Relaxed structures from a DFT study of NO adsorbed on Rh(111) precovered with 1.9 (Cp) per nm²

They can include metastable forms and reference structures, such as a clean host or a free molecule. Learned potentials proposed many of the starting structures, and made any amorphous part.

A slab (C15H15NORh100), relaxed in rev-vdW-DF2 with the first 50 atoms held:
132
Lattice="13.4753 0 0 -6.7377 11.67 0 0 0 22.5" pbc="T T F"
Rh 0 1.556 6
Rh 2.695 1.556 6
Rh 5.39 1.556 6
Rh 8.085 1.556 6
Rh 10.78 1.556 6
Rh -1.347 3.89 6
Rh 1.348 3.89 6
Rh 4.043 3.89 6
Rh 6.738 3.89 6
Rh 9.433 3.89 6
Rh -2.695 6.224 6
Rh 0 6.224 6
Rh 2.695 6.224 6
Rh 5.39 6.224 6
Rh 8.085 6.224 6
Rh -4.043 8.558 6
Rh -1.347 8.558 6
Rh 1.348 8.558 6
Rh 4.043 8.558 6
Rh 6.738 8.558 6
Rh -5.39 10.892 6
Rh -2.695 10.892 6
Rh 0 10.892 6
Rh 2.695 10.892 6
Rh 5.39 10.892 6
Rh 1.348 0.778 8.2
Rh 4.043 0.778 8.2
Rh 6.738 0.778 8.2
Rh 9.433 0.778 8.2
Rh 12.128 0.778 8.2
Rh 0 3.112 8.2
Rh 2.695 3.112 8.2
Rh 5.39 3.112 8.2
Rh 8.085 3.112 8.2
Rh 10.78 3.112 8.2
Rh -1.347 5.446 8.2
Rh 1.348 5.446 8.2
Rh 4.043 5.446 8.2
Rh 6.738 5.446 8.2
Rh 9.433 5.446 8.2
Rh -2.695 7.78 8.2
Rh 0 7.78 8.2
Rh 2.695 7.78 8.2
Rh 5.39 7.78 8.2
Rh 8.085 7.78 8.2
Rh -4.043 10.114 8.2
Rh -1.347 10.114 8.2
Rh 1.348 10.114 8.2
Rh 4.043 10.114 8.2
Rh 6.738 10.114 8.2
Rh -0.002 0.014 10.38
Rh 2.697 0.015 10.371
Rh 8.083 0 10.372
Rh 1.349 2.333 10.372
Rh 4.039 2.322 10.377
Rh 6.753 2.328 10.374
Rh 9.422 2.337 10.38
Rh 12.132 2.322 10.375
Rh -2.689 4.676 10.38
Rh 0.007 4.662 10.359
Rh 2.693 4.665 10.371
Rh 5.381 4.665 10.361
Rh 8.086 4.676 10.361
Rh -4.041 7.001 10.371
Rh -1.358 6.994 10.378
Rh 1.351 7.01 10.357
Rh 4.044 7.001 10.354
Rh 6.74 7.005 10.37
Rh -5.376 9.339 10.374
Rh -2.709 9.33 10.37
Rh -0.01 9.346 10.377
Rh 2.693 9.338 10.37
Rh 5.395 9.332 10.361
Rh -1.335 11.66 10.369
Rh 4.035 11.667 10.361
Rh 5.382 1.561 12.504
Rh 10.794 1.564 12.509
Rh -1.36 3.898 12.508
Rh 4.07 3.867 12.502
Rh 6.737 3.906 12.523
Rh 9.429 3.877 12.511
Rh 0.013 6.215 12.52
Rh 1.311 8.542 12.502
Rh -1.344 8.566 12.505
Rh 6.741 8.598 12.501
Rh -5.39 10.884 12.505
Rh -2.696 10.893 12.508
Rh 5.374 10.884 12.525
Rh 1.348 3.907 12.596
Rh 2.666 6.215 12.622
Rh 5.41 6.207 12.62
Rh 8.068 6.217 12.592
Rh 4.045 8.587 12.62
Rh 2.708 10.885 12.59
Rh -0.017 1.553 12.707
Rh 2.707 1.553 12.7
Rh 8.09 1.571 12.708
Rh -2.687 6.213 12.702
Rh -4.049 8.574 12.702
Rh -0.012 10.88 12.701
N 4.043 7.002 13.868
C 1.37 3.357 14.64
C 8.538 6.502 14.637
C 2.226 11.145 14.636
C 8.788 0.941 14.701
C 0.606 1.109 14.739
C 2.085 1.094 14.736
C 7.384 1.248 14.741
C 0.181 2.482 14.703
C 2.541 2.457 14.699
C 9.894 5.918 14.7
C -2.611 6.979 14.737
C 8.723 7.967 14.698
C -3.346 8.262 14.735
C 0.865 10.571 14.696
C -0.095 11.64 14.737
H 2.657 0.261 15.146
H 9.571 1.605 15.073
H -0.783 2.834 15.072
H 3.511 2.792 15.07
H 10.077 4.908 15.07
H -1.605 6.883 15.146
O 4.041 7.003 15.089
H 7.942 8.635 15.068
H -2.915 9.176 15.148
H 0.679 9.56 15.064
H -1.102 11.553 15.149
H 0.016 0.288 15.151
H 6.962 2.167 15.151
H 1.385 4.31 15.181
H 7.708 6.033 15.178
H 3.047 10.662 15.178

A slab (C15H15NORh100), relaxed in rev-vdW-DF2 with the first 50 atoms held:
132
Lattice="13.4753 0 0 -6.7377 11.67 0 0 0 22.5" pbc="T T F"
Rh 0 1.556 6
Rh 2.695 1.556 6
Rh 5.39 1.556 6
Rh 8.085 1.556 6
Rh 10.78 1.556 6
Rh -1.347 3.89 6
Rh 1.348 3.89 6
Rh 4.043 3.89 6
Rh 6.738 3.89 6
Rh 9.433 3.89 6
Rh -2.695 6.224 6
Rh 0 6.224 6
Rh 2.695 6.224 6
Rh 5.39 6.224 6
Rh 8.085 6.224 6
Rh -4.043 8.558 6
Rh -1.347 8.558 6
Rh 1.348 8.558 6
Rh 4.043 8.558 6
Rh 6.738 8.558 6
Rh -5.39 10.892 6
Rh -2.695 10.892 6
Rh 0 10.892 6
Rh 2.695 10.892 6
Rh 5.39 10.892 6
Rh 1.348 0.778 8.2
Rh 4.043 0.778 8.2
Rh 6.738 0.778 8.2
Rh 9.433 0.778 8.2
Rh 12.128 0.778 8.2
Rh 0 3.112 8.2
Rh 2.695 3.112 8.2
Rh 5.39 3.112 8.2
Rh 8.085 3.112 8.2
Rh 10.78 3.112 8.2
Rh -1.347 5.446 8.2
Rh 1.348 5.446 8.2
Rh 4.043 5.446 8.2
Rh 6.738 5.446 8.2
Rh 9.433 5.446 8.2
Rh -2.695 7.78 8.2
Rh 0 7.78 8.2
Rh 2.695 7.78 8.2
Rh 5.39 7.78 8.2
Rh 8.085 7.78 8.2
Rh -4.043 10.114 8.2
Rh -1.347 10.114 8.2
Rh 1.348 10.114 8.2
Rh 4.043 10.114 8.2
Rh 6.738 10.114 8.2
Rh 8.076 0.001 10.381
Rh 13.472 0 10.373
Rh -1.34 2.325 10.367
Rh 1.332 2.326 10.375
Rh 4.04 2.329 10.351
Rh 6.739 2.349 10.371
Rh 9.436 2.337 10.37
Rh -0.002 4.676 10.354
Rh 2.702 4.671 10.36
Rh 5.398 4.668 10.38
Rh 8.08 4.672 10.372
Rh 10.772 4.664 10.366
Rh -1.356 7.013 10.379
Rh 1.353 7.016 10.372
Rh 4.05 7.001 10.352
Rh 6.743 7.006 10.383
Rh 9.418 6.998 10.375
Rh -5.391 9.343 10.36
Rh -2.684 9.326 10.37
Rh -0.005 9.338 10.369
Rh 2.688 9.326 10.368
Rh 5.388 9.34 10.383
Rh -4.046 11.661 10.367
Rh -1.333 11.663 10.371
Rh 4.046 11.656 10.375
Rh 8.076 1.546 12.51
Rh 2.711 1.571 12.508
Rh 5.375 1.565 12.516
Rh 10.762 1.578 12.504
Rh 4.02 3.842 12.512
Rh -1.347 3.898 12.513
Rh 1.344 3.911 12.529
Rh -2.688 6.231 12.51
Rh -0.008 6.19 12.517
Rh -4.051 8.567 12.514
Rh 6.769 8.574 12.499
Rh -2.718 10.908 12.505
Rh 2.702 10.906 12.511
Rh 9.442 3.885 12.603
Rh 2.66 6.201 12.616
Rh 5.368 6.231 12.579
Rh 1.318 8.572 12.572
Rh 4.028 8.589 12.603
Rh -5.375 10.896 12.602
Rh 0.006 1.58 12.697
Rh 6.719 3.881 12.692
Rh 8.085 6.242 12.698
Rh -1.369 8.549 12.698
Rh -0.009 10.914 12.704
Rh 5.376 10.889 12.699
N 4.022 7.022 13.862
C 8.948 4.167 14.64
C 0.877 8.829 14.629
C -5.883 11.172 14.638
C 12.01 0.006 14.734
C 0.683 0.971 14.698
C -0.72 1.28 14.733
C 7.589 3.588 14.7
C 6.623 4.65 14.736
C 8.765 5.633 14.702
C 7.36 5.931 14.737
C -0.478 8.245 14.694
C -1.449 9.305 14.736
C 0.69 10.293 14.698
C -0.718 10.589 14.738
C 6.227 10.602 14.699
H 1.466 1.635 15.067
H -1.138 2.206 15.133
H 7.401 2.577 15.066
H 5.613 4.563 15.138
H 9.544 6.301 15.074
H 6.924 6.845 15.143
O 4.052 7.035 15.089
H -0.656 7.23 15.055
H -2.455 9.208 15.146
H 6.024 9.597 15.075
H 1.467 10.964 15.069
H -1.149 11.504 15.148
H 4.261 11.59 15.135
H 9.768 3.695 15.194
H 1.711 8.351 15.156
H -5.069 10.696 15.197

A slab (C15H15NORh100), relaxed in rev-vdW-DF2 with the first 50 atoms held:
132
Lattice="13.4753 0 0 -6.7377 11.67 0 0 0 22.5" pbc="T T F"
Rh 0 1.556 6
Rh 2.695 1.556 6
Rh 5.39 1.556 6
Rh 8.085 1.556 6
Rh 10.78 1.556 6
Rh -1.347 3.89 6
Rh 1.348 3.89 6
Rh 4.043 3.89 6
Rh 6.738 3.89 6
Rh 9.433 3.89 6
Rh -2.695 6.224 6
Rh 0 6.224 6
Rh 2.695 6.224 6
Rh 5.39 6.224 6
Rh 8.085 6.224 6
Rh -4.043 8.558 6
Rh -1.347 8.558 6
Rh 1.348 8.558 6
Rh 4.043 8.558 6
Rh 6.738 8.558 6
Rh -5.39 10.892 6
Rh -2.695 10.892 6
Rh 0 10.892 6
Rh 2.695 10.892 6
Rh 5.39 10.892 6
Rh 1.348 0.778 8.2
Rh 4.043 0.778 8.2
Rh 6.738 0.778 8.2
Rh 9.433 0.778 8.2
Rh 12.128 0.778 8.2
Rh 0 3.112 8.2
Rh 2.695 3.112 8.2
Rh 5.39 3.112 8.2
Rh 8.085 3.112 8.2
Rh 10.78 3.112 8.2
Rh -1.347 5.446 8.2
Rh 1.348 5.446 8.2
Rh 4.043 5.446 8.2
Rh 6.738 5.446 8.2
Rh 9.433 5.446 8.2
Rh -2.695 7.78 8.2
Rh 0 7.78 8.2
Rh 2.695 7.78 8.2
Rh 5.39 7.78 8.2
Rh 8.085 7.78 8.2
Rh -4.043 10.114 8.2
Rh -1.347 10.114 8.2
Rh 1.348 10.114 8.2
Rh 4.043 10.114 8.2
Rh 6.738 10.114 8.2
Rh 5.38 0.002 10.379
Rh 10.782 -0.001 10.372
Rh 1.337 2.331 10.36
Rh 4.041 2.348 10.369
Rh 6.741 2.341 10.379
Rh 9.44 2.329 10.359
Rh 12.126 2.331 10.371
Rh -2.69 4.676 10.358
Rh 0.002 4.667 10.354
Rh 2.701 4.663 10.38
Rh 5.393 4.665 10.373
Rh 8.076 4.659 10.381
Rh -1.347 7.007 10.38
Rh 1.353 6.998 10.359
Rh 4.052 7.004 10.364
Rh 6.732 6.999 10.361
Rh 9.428 7.007 10.366
Rh -5.382 9.331 10.36
Rh -2.694 9.336 10.373
Rh -0.013 9.329 10.368
Rh 2.692 9.349 10.38
Rh 5.391 9.351 10.373
Rh -4.026 11.667 10.376
Rh 1.351 11.658 10.377
Rh 6.733 11.658 10.375
Rh 0.023 1.53 12.503
Rh 5.384 1.544 12.504
Rh 2.684 1.565 12.522
Rh 8.074 1.564 12.505
Rh 9.446 3.884 12.524
Rh -2.728 6.21 12.503
Rh 8.097 6.236 12.51
Rh 2.703 6.26 12.5
Rh 1.341 8.541 12.52
Rh 4.044 8.541 12.506
Rh 6.746 8.553 12.514
Rh -5.398 10.895 12.507
Rh 0.013 10.901 12.505
Rh 10.779 1.573 12.597
Rh -1.376 3.878 12.625
Rh 1.359 3.866 12.617
Rh 0.009 6.245 12.613
Rh 5.393 6.245 12.607
Rh -4.062 8.549 12.607
Rh 4.026 3.892 12.691
Rh 6.754 3.89 12.704
Rh -1.34 8.544 12.689
Rh -2.701 10.906 12.71
Rh 2.679 10.887 12.705
Rh 5.403 10.886 12.697
N 0.001 4.669 13.87
C 10.791 1.019 14.639
C 5.382 5.665 14.639
C -3.555 8.823 14.642
C 9.61 0.132 14.702
C 11.97 0.128 14.696
C 4.636 3.413 14.731
C 6.113 3.407 14.734
C 4.198 4.781 14.696
C 6.561 4.772 14.703
C -2.196 8.242 14.697
C -1.232 9.306 14.732
C -3.373 10.29 14.706
C 3.31 10.433 14.735
C 4.789 10.431 14.732
C -1.966 10.588 14.736
H 8.644 0.475 15.076
H 12.939 0.471 15.064
H 4.043 2.589 15.131
H 6.693 2.577 15.14
O 0.003 4.684 15.092
H 3.227 5.119 15.065
H 7.528 5.107 15.081
H -2.002 7.231 15.062
H -0.221 9.207 15.131
H 2.73 9.604 15.146
H 5.372 9.603 15.139
H -4.149 10.958 15.085
H -1.535 11.503 15.146
H 10.798 1.969 15.184
H 5.384 6.609 15.197
H -4.374 8.35 15.194

A slab (C15H15NORh100), relaxed in rev-vdW-DF2 with the first 50 atoms held:
132
Lattice="13.4753 0 0 -6.7377 11.67 0 0 0 22.5" pbc="T T F"
Rh 0 1.556 6
Rh 2.695 1.556 6
Rh 5.39 1.556 6
Rh 8.085 1.556 6
Rh 10.78 1.556 6
Rh -1.347 3.89 6
Rh 1.348 3.89 6
Rh 4.043 3.89 6
Rh 6.738 3.89 6
Rh 9.433 3.89 6
Rh -2.695 6.224 6
Rh 0 6.224 6
Rh 2.695 6.224 6
Rh 5.39 6.224 6
Rh 8.085 6.224 6
Rh -4.043 8.558 6
Rh -1.347 8.558 6
Rh 1.348 8.558 6
Rh 4.043 8.558 6
Rh 6.738 8.558 6
Rh -5.39 10.892 6
Rh -2.695 10.892 6
Rh 0 10.892 6
Rh 2.695 10.892 6
Rh 5.39 10.892 6
Rh 1.348 0.778 8.2
Rh 4.043 0.778 8.2
Rh 6.738 0.778 8.2
Rh 9.433 0.778 8.2
Rh 12.128 0.778 8.2
Rh 0 3.112 8.2
Rh 2.695 3.112 8.2
Rh 5.39 3.112 8.2
Rh 8.085 3.112 8.2
Rh 10.78 3.112 8.2
Rh -1.347 5.446 8.2
Rh 1.348 5.446 8.2
Rh 4.043 5.446 8.2
Rh 6.738 5.446 8.2
Rh 9.433 5.446 8.2
Rh -2.695 7.78 8.2
Rh 0 7.78 8.2
Rh 2.695 7.78 8.2
Rh 5.39 7.78 8.2
Rh 8.085 7.78 8.2
Rh -4.043 10.114 8.2
Rh -1.347 10.114 8.2
Rh 1.348 10.114 8.2
Rh 4.043 10.114 8.2
Rh 6.738 10.114 8.2
Rh 5.393 0.011 10.365
Rh 8.094 0.015 10.379
Rh 13.469 0.001 10.369
Rh -1.351 2.347 10.374
Rh 1.347 2.343 10.368
Rh 4.05 2.335 10.359
Rh 6.739 2.336 10.373
Rh 9.422 2.33 10.367
Rh -0.005 4.67 10.373
Rh 2.694 4.666 10.37
Rh 5.405 4.674 10.379
Rh 8.083 4.665 10.378
Rh 10.78 4.659 10.385
Rh -4.038 6.995 10.35
Rh -1.341 6.995 10.379
Rh 1.337 6.993 10.371
Rh 4.039 7.01 10.379
Rh 6.741 7.016 10.372
Rh -2.694 9.327 10.36
Rh 0.003 9.342 10.351
Rh 2.708 9.325 10.372
Rh 5.388 9.336 10.372
Rh 8.075 9.321 10.383
Rh -4.049 11.668 10.356
Rh 4.051 11.666 10.36
Rh -0.001 1.535 12.511
Rh 10.779 1.543 12.512
Rh 2.698 1.555 12.518
Rh 4.017 3.896 12.508
Rh 9.435 3.854 12.495
Rh 2.698 6.238 12.508
Rh 5.383 6.21 12.51
Rh -1.313 8.602 12.512
Rh 1.336 8.564 12.518
Rh -5.359 10.913 12.515
Rh -2.703 10.888 12.531
Rh -0.004 10.87 12.51
Rh 2.677 10.898 12.508
Rh 5.368 1.545 12.603
Rh 1.361 3.883 12.603
Rh -2.705 6.233 12.578
Rh 8.062 6.224 12.579
Rh -4.03 8.593 12.613
Rh 5.382 10.918 12.604
Rh 8.084 1.533 12.701
Rh -1.358 3.875 12.695
Rh 6.726 3.904 12.701
Rh -0.001 6.242 12.696
Rh 4.016 8.563 12.709
Rh 6.715 8.585 12.683
N 9.413 6.997 13.855
C 5.861 1.829 14.643
C 0.875 4.175 14.641
C 5.367 10.36 14.643
C 7.221 1.253 14.702
C 8.183 2.321 14.732
C 6.038 3.294 14.706
C -0.478 3.583 14.7
C 7.443 3.601 14.734
C -1.454 4.638 14.735
C 0.678 5.639 14.704
C -0.729 5.925 14.737
C 4.647 8.099 14.741
C 6.123 8.111 14.732
C 4.192 9.462 14.707
C 6.553 9.48 14.697
H 7.41 0.245 15.078
H 9.192 2.231 15.137
H -0.653 2.57 15.066
H 5.257 3.961 15.075
H -2.461 4.545 15.146
H 7.87 4.521 15.138
H 1.446 6.318 15.077
H -1.171 6.837 15.142
O 9.398 6.953 15.083
H 4.074 7.264 15.149
H 6.725 7.293 15.13
H 3.222 9.795 15.081
H 7.526 9.821 15.054
H 5.038 1.35 15.186
H 1.701 3.707 15.189
H 5.362 11.307 15.194

A slab (C15H15Rh100), relaxed in rev-vdW-DF2 with the first 50 atoms held:
130
Lattice="13.4753 0 0 -6.7377 11.67 0 0 0 22.5" pbc="T T F"
Rh 0 1.556 6
Rh 2.695 1.556 6
Rh 5.39 1.556 6
Rh 8.085 1.556 6
Rh 10.78 1.556 6
Rh -1.347 3.89 6
Rh 1.348 3.89 6
Rh 4.043 3.89 6
Rh 6.738 3.89 6
Rh 9.433 3.89 6
Rh -2.695 6.224 6
Rh 0 6.224 6
Rh 2.695 6.224 6
Rh 5.39 6.224 6
Rh 8.085 6.224 6
Rh -4.043 8.558 6
Rh -1.347 8.558 6
Rh 1.348 8.558 6
Rh 4.043 8.558 6
Rh 6.738 8.558 6
Rh -5.39 10.892 6
Rh -2.695 10.892 6
Rh 0 10.892 6
Rh 2.695 10.892 6
Rh 5.39 10.892 6
Rh 1.348 0.778 8.2
Rh 4.043 0.778 8.2
Rh 6.738 0.778 8.2
Rh 9.433 0.778 8.2
Rh 12.128 0.778 8.2
Rh 0 3.112 8.2
Rh 2.695 3.112 8.2
Rh 5.39 3.112 8.2
Rh 8.085 3.112 8.2
Rh 10.78 3.112 8.2
Rh -1.347 5.446 8.2
Rh 1.348 5.446 8.2
Rh 4.043 5.446 8.2
Rh 6.738 5.446 8.2
Rh 9.433 5.446 8.2
Rh -2.695 7.78 8.2
Rh 0 7.78 8.2
Rh 2.695 7.78 8.2
Rh 5.39 7.78 8.2
Rh 8.085 7.78 8.2
Rh -4.043 10.114 8.2
Rh -1.347 10.114 8.2
Rh 1.348 10.114 8.2
Rh 4.043 10.114 8.2
Rh 6.738 10.114 8.2
Rh 8.075 0.002 10.381
Rh 13.473 0 10.373
Rh -1.34 2.325 10.368
Rh 1.332 2.326 10.375
Rh 4.04 2.326 10.356
Rh 6.739 2.347 10.372
Rh 9.437 2.336 10.372
Rh -0.003 4.674 10.355
Rh 2.697 4.667 10.356
Rh 5.406 4.662 10.371
Rh 8.085 4.669 10.372
Rh 10.774 4.664 10.367
Rh -1.358 7.013 10.379
Rh 1.344 7.014 10.364
Rh 4.051 7.003 10.358
Rh 6.752 7.003 10.377
Rh 9.421 6.999 10.376
Rh -5.388 9.343 10.366
Rh -2.685 9.328 10.373
Rh -0.003 9.338 10.373
Rh 2.686 9.336 10.362
Rh 5.389 9.349 10.381
Rh -4.044 11.661 10.371
Rh -1.333 11.663 10.374
Rh 4.048 11.66 10.376
Rh 8.079 1.543 12.51
Rh 2.717 1.58 12.512
Rh 5.375 1.568 12.518
Rh 10.763 1.572 12.505
Rh -1.341 3.901 12.515
Rh 1.35 3.911 12.524
Rh 4.026 3.887 12.519
Rh -2.685 6.231 12.511
Rh -0.001 6.194 12.513
Rh 2.697 6.22 12.523
Rh 5.356 6.236 12.506
Rh 4.029 8.546 12.521
Rh 6.733 8.546 12.51
Rh -4.054 8.565 12.516
Rh -2.716 10.907 12.508
Rh 2.705 10.896 12.508
Rh 9.445 3.883 12.602
Rh 1.359 8.547 12.597
Rh -5.378 10.888 12.6
Rh 0.01 1.578 12.695
Rh 6.721 3.881 12.698
Rh 8.086 6.239 12.703
Rh -1.359 8.545 12.699
Rh 0.001 10.907 12.704
Rh 5.378 10.881 12.705
C 8.952 4.162 14.639
C 0.872 8.832 14.637
C -5.872 11.172 14.637
C 12.021 0.011 14.734
C 0.698 0.97 14.695
C -0.704 1.284 14.731
C 7.592 3.585 14.699
C 6.628 4.65 14.735
C 8.772 5.629 14.701
C 7.366 5.929 14.736
C -0.485 8.248 14.697
C -1.454 9.309 14.733
C 0.684 10.298 14.701
C -0.723 10.593 14.735
C 6.237 10.606 14.701
H 1.483 1.634 15.061
H -1.118 2.209 15.134
H 7.403 2.575 15.069
H 5.617 4.559 15.134
H 9.551 6.296 15.074
H 6.937 6.847 15.141
H -0.666 7.236 15.063
H -2.463 9.213 15.138
H 6.038 9.602 15.08
H 1.459 10.969 15.076
H -1.157 11.509 15.138
H 4.274 11.601 15.138
H 9.771 3.69 15.194
H 1.696 8.359 15.183
H -5.058 10.693 15.192
